First-principles data

At the r2SCAN+rVV10 level, the Er_Al defect in cubic In3AlAs4 (#215) (alloy with an ordered atomic arrangement) shows an erbium Bader net charge at a total defect charge of 0 of 1.73 e.

According to r2SCAN on HSE06 geometries, Mg on C's site next to Sn on C's site in C (Fd-3m) (charge +2, spin 1, about C3v symmetry, nucleus: Sn with 6 C at 2.01 to 2.29 Å and 1 Mg at 2.25 Å, part of the defect, 2.01 Å from the atom with the most spin) (remark: probably depends on the cell's size; the isotropic part lacks core polarization) has an a_iso(¹¹⁹Sn) of 782 MHz and a ¹¹⁹Sn dipolar hyperfine coupling T (A∥ = a_iso + 2T) of 17.3 MHz.

According to HISS, the Al_Ga–V_Zn complex in monoclinic InGaZnO4 (#10) (ordered cation arrangement, net magnetization 0 μB (q = 0), 1 μB (q = -1), local-minimum rather than ground-state structure for q = 0) (remark: one charge is never the lowest (negative U); may be a broken-symmetry spin state; such barriers missed their lab check, and real ones can be far lower) has a Marcus barrier height for electron trapping at the defect with charge 0 of 0.33 eV and an activation barrier for capture of a hole at charge -1, Marcus model of 0.00 eV.

According to r2SCAN with HSE06 band edges + a polaron self-interaction correction, the Ca_Sc defect in monoclinic ScAl7N8 (#8) (alloy with an ordered atomic arrangement) (remark: the host's gap may be too narrow; this method missed its lab check) has a (-/0) level relative to the valence band maximum of 1.70 eV and a (-/0) level's depth below the conduction band minimum of 3.64 eV.